Compound  Space group  Case  Functional  Remark  Result  observed
Fe$_2$Ga$_2$Ge$_3$  P4/nmm, no. 129  -  DFT (r2SCAN)  -  crystal density 6.86 g/cc; energy relative to competing phases 144 meV/atom; cohesive energy 3.73 eV/atom; Fermi-level density of states 0.31 per eV per atom  -
KV$_3$O$_8$  P2$_1$/m, no. 11  -  r2SCAN+rVV10  -  crystal density 3.22 g/cc; energy relative to competing phases 9 meV/atom; cohesive energy 5.74 eV/atom  -
YSbSe4  P21/m  -  r2SCAN+rVV10  -  crystal density 5.24 g/cc; energy relative to competing phases 77 meV/atom; cohesive energy 3.96 eV/atom  -
AgNbS$_2$  P6$_3$/mmc, no. 194  without spin polarization  r2SCAN+rVV10  -  crystal density 5.83 g/cc; cohesive energy 4.97 eV/atom; Fermi-level density of states 0.097 per eV per atom  -
CoNbF6  R-3  -  r2SCANh  -  r2SCANh band gap 1.70 eV; ΔE$_g$ (smallest vertical gap minus band gap, r²SCANh) 0.14 eV  -
ZrWS$_5$  Pc, no. 7  -  r2SCAN+rVV10  -  crystal density 5.11 g/cc; energy relative to competing phases 24 meV/atom; cohesive energy 5.44 eV/atom  -
SrInGaO$_4$  P-1, no. 2  -  DFT (r2SCAN)  -  E$_f$ -2.28 eV/atom  -
FeNi$_7$ (110) surface  Fm-3m, no. 225  -  DFT (r2SCAN)  -  vacuum work function 4.51 eV  -
RuAl$_2$Si  P4/nmm, no. 129  -  DFT (r2SCAN)  -  cell volume per atom 13.9 A^3/atom  -
claudetite (As$_2$O$_3$)  -  -  HSE06+D3  -  net spin moment 0.00 μB/atom  -
MnIrAl2  P4/mmm  -  DFT (r2SCAN)  -  E$_f$ -0.65 eV/atom  -
tetragonal scheelite BiVO$_4$  -  -  an optimally tuned hybrid (PBE-based, with a spin-orbit correction)  -  excess of the minimum direct energy gap over E$_g$ as predicted by the optimally tuned hybrid 0.08 eV  -
Cs$_2$Au$_4$Sn  F-43m, no. 216  -  DFT (r2SCAN)  -  cell volume per atom 34.7 A^3/atom  -
YScSe$_3$  Pnma, no. 62  -  G0W0 from r2SCAN (with r2SCAN's spin-orbit coupling added)  -  calculated lowest direct energy gap at the G0W0 level including spin–orbit interaction 2.73 eV; smallest vertical gap minus band gap by single-shot GW including spin-orbit effects 0.21 eV  -
AuInHfF$_6$  Fmmm, no. 69  -  DFT (r2SCAN)  -  E$_f$ -2.97 eV/atom  -
NaYS$_2$  R-3m, no. 166  -  hybrid DFT (HSE06)  -  E$_f$ -2.06 eV/atom  -
GdIBr  P6$_3$mc, no. 186  -  hybrid DFT (HSE06)  -  calculated E$_{gap}$ 1.19 eV  -
kyanite (Al2SiO5)  P-1  -  derived from r2SCAN and from diffusion Monte Carlo on cohesion (with LDA's fixed nodes)  -  E$_{coh}$/V (DMC) 0.703 eV/Å³  -
U$_2$Os$_3$Ir  P6$_3$/mmc, no. 194  -  DFT (r2SCAN)  -  E$_f$ -0.27 eV/atom  -
Co$_3$MnO$_4$  Pmn2$_1$, no. 31  -  the RPA on the spins' coupling (on r2SCAN+U's orbitals)  -  E$_{AFM}$ − E$_{FM}$ (RPA) -89 meV per magnetic atom; exchange coupling J through a single anion (RPA) -14.9 meV  -
HgCrO4  Cmcm  -  hybrid DFT (HSE06)  -  calculated E$_{gap}$ 2.73 eV  -
Li$_2$MgCdHfO$_5$  C2, no. 5  gap: HSE06, wavelength: 589, thickness: 500  an independent-particle absorption spectrum (r2SCAN, shifted to HSE06's gap)  -  calculated energy of the absorption threshold above the fundamental gap 0.45 eV; index of refraction at 589 nm 1.93; Δn(589 nm) 0.024  -
Mn$_4$O$_5$(OH)$_3$  Pm, no. 6  -  r2SCAN+U  -  cell volume per atom 8.7 A^3/atom  -
Zr$_3$MoN$_6$  Pmn2$_1$, no. 31  -  DFT (r2SCAN)  -  crystal density 6.99 g/cc; energy relative to competing phases 164 meV/atom; cohesive energy 6.38 eV/atom; Fermi-level density of states 0.08 per eV per atom  -
BaHfAg$_4$  Pmma, no. 51  -  DFT (r2SCAN)  the magnetic order is undecided  net spin moment 0.04 μB/atom  -
WTc$_3$O$_{12}$  Im-3m, no. 229  -  DFT (r2SCAN)  -  net spin moment 0.00 μB/atom  -
Mg$_3$B$_6$C$_8$  C222$_1$, no. 20  -  the RPA on formation and cohesion (on r2SCAN's orbitals)  -  cohesive energy E$_{coh}$ from ACFDT-RPA 5.75 eV/atom; RPA formation energy -0.19 eV/atom  -
Co$_2$(CN$_2$)N  P-4m2, no. 115  -  DFT (r2SCAN)  -  bulk modulus B 115 GPa  -
Al$_2$S$_3$  Cc, no. 9  -  the RPA on formation and cohesion (on r2SCAN's orbitals)  -  cohesive energy E$_{coh}$ from ACFDT-RPA 4.27 eV/atom; RPA formation energy -1.34 eV/atom  Al2S3 (P61): cohesive energy 4.59 eV per atom (heats of formation), formation enthalpy -172.9 kcal/mol, or -1.5 eV/atom (298 K, combustion microbomb calorimetry)
PbCuO$_2$  Imma, no. 74  -  DFT (r2SCAN)  -  crystal density 8.87 g/cc; energy relative to competing phases 37 meV/atom; cohesive energy 4.07 eV/atom  -
ScFeC  P4$_2$/mmc, no. 131  double counting: fixed, bands: pbesol, kelvin: 600  PBEsol+DMFT at 600 K with a fixed double counting  -  proportion of states on the magnetic ions at the poorer edge of the DMFT band gap, defined as 0 if the gap is absent or set by a broad band 0.00 %  -
Ga$_2$GeSb  I-42d, no. 122  -  r2SCAN+rVV10  -  E$_f$ -0.01 eV/atom  -